First-principles data

At the PBEsol level, a Cd-on-Al substitution (12-fold site) in Co5Al6 in C2/m (1 in 18) shows a DOS within ~0.4 eV of EF of 0.491 states/eV per atom.

According to HISS, the (010) surface of Ba2ZnSn in P21/m (9.6 Å film) has a computed minimum direct energy gap of 0.379 eV.

At the r2SCAN+D3(BJ)+SOC level, VPtSe3Te in Pm shows a DOS within ~0.2 eV of EF of 0.135 states/eV per atom, a max. atomic spin moment ms of 1.377 μB and a magnitude of the largest atomic orbital magnetic moment of 0.010 μB.

According to HISS+SOC, TlCuZrSe3 (110) in Cmcm (3.7 Å film) has an EA of 3.92 eV.

At the vdW-DF2 level, the neutral La vacancy (6-fold site) in La5GaAl2 in I4/mcm (32-atom cell, from the pure elements) (remark: doubtful: it includes the strain energy of another functional's geometry) shows a ΔEf of 0.68 eV.

According to TASK, Mg6SSe5 in P31m has a computed VBM–CBM gap of 5.26 eV.

According to LDA, B8 aluminum arsenide has a DOS within ~0.4 eV of EF of 0.239 states/eV per atom.

At the PBEsol level, HfNbCS (11-20) in P-6m2 (5.0 Å film) shows a ⟨dNN⟩ of 2.259 angstrom, a film thickness (nucleus to nucleus) of 3.815 angstrom and a minimum nearest-neighbour distance of 2.139 angstrom.

According to MGGAC, an As-on-Sn substitution in Fe2TlSnO6 in R3 (1 in 4) (remark: doubtful: the cells may differ in a second way, such as a distortion that only some of them made, so their differences needn't come from the stated change) has a DOS within ~0.4 eV of EF of 0.314 states/eV per atom, a spin polarization near EF of -30.97 % and a cell spin magnetic moment of 1.008 μB.

At the r2SCAN+rVV10 level, K3CrO8 in I-42m shows a computed largest Eg near the Fermi energy of 2.485 eV and a computed energy separation between the highest filled and lowest empty states of 2.485 eV.

At the r2SCAN level, LiBaBi (100) in P4/nmm (12.4 Å film) shows a VBM depth below vacuum of 2.98 eV.

At the r2SCAN+rVV10 level, a Sb-on-Se substitution (site 3 of 3) in ZrSn2Se6 in P-3m1 (1 in 24) (remark: doubtful: it includes the strain energy of another functional's geometry) shows a substitution energy E_sub of 1.75 eV.

At the HISS level, the (100) surface of WVO4 in P-421m (9.4 Å film) (remark: doubtful) shows an EA of 4.74 eV.

At the PBEsol level, a Sc-on-Zr substitution in Zr2Pd9Ge in P4/mmm (1 in 4) shows a substitution energy E_sub of -0.28 eV.

According to PBEsol, YCu4Zn2 (100) in I4/mmm (15.9 Å film) has a DOS within ~0.2 eV of EF of 0.406 states/eV per atom.

At the SG4 level, a neutral C vacancy (site 3 of 4) in Zr6TiC7 in R-3m (42-atom cell, from the pure elements) (remark: doubtful: it includes the strain energy of another functional's geometry) shows a ΔEf of 0.76 eV.